{"formula": "Pt3RuY2Si4", "sg": "P-4m2", "xc": "SevenNet-l3i5 (machine-learned potential)", "E_f [eV/atom]": -1.07}
{"formula": "AgMg2F5", "sg": "Cmcm", "case": "+2% biaxial strain in the (001) plane", "xc": "SevenNet-l3i5 (machine-learned potential)", "V/N [Å^3/atom]": 13.4}
{"formula": "Lu5TiZn6", "sg": "Immm", "xc": "GGA-PBEsol", "E_f [eV/atom]": -0.28}
{"formula": "AuMn2CrN", "sg": "P4/mmm", "xc": "MVS", "net magnetic moment μ [μB per atom]": 1.93}
{"formula": "MgBa2S3", "sg": "P-3m1", "xc": "DD-r2SCANH", "calculated VBM–CBM gap [eV]": 3.44}
{"formula": "PtAlO4", "sg": "Cmmm", "xc": "GGA-PBEsol", "V/N [Å^3/atom]": 9.9}
{"formula": "ScLu3Ge4", "sg": "Cm", "case": "-2% biaxial strain in the (010) plane", "xc": "r²SCAN", "V/N [Å^3/atom]": 19.9}
{"formula": "Fe2Co2Cu5Au3", "sg": "Cm", "xc": "r²SCAN", "average DOS within approximately ±0.4 eV of the Fermi level [states/eV per atom]": 0.524, "spin polarisation of the electronic states near the Fermi level [%]": -49.10, "highest spin moment of any atom [Bohr magnetons]": 3.154}
{"formula": "GaHgMn2", "sg": "P4/mmm", "xc": "LDA", "average DOS within approximately ±0.2 eV of the Fermi level [states/eV per atom]": 0.610, "mean carrier speed at the Fermi energy [10⁵ m/s]": 3.375, "spin polarisation of the electronic states near the Fermi level [%]": -29.76, "highest spin moment of any atom [Bohr magnetons]": 2.631}
{"formula": "Ba2PtFeZn6", "sg": "Fm-3m", "case": "at 4 GPa", "xc": "GGA-PBEsol", "V/N [Å^3/atom]": 20.7}
{"formula": "V2W2Mo3", "sg": "C2/m", "case": "-2.25% biaxial strain in the (001) plane", "xc": "r²SCAN", "a-axis lattice constant [Å]": 9.122, "unit-cell edge length b [Å]": 4.311, "unit-cell edge length c [Å]": 5.263, "theoretical density [g/cm3]": 12.22, "average nearest-neighbor distance [Å]": 2.618, "d_min(W–first shell) [Å]": 2.615}
{"formula": "HfSe3", "sg": "P2_1/m", "case": "-0.75% uniaxial strain along [010]", "xc": "HSE06+D3", "first-shell Se bond distance (max.) [Å]": 2.857, "mean transverse normal strain [%]": 0.153}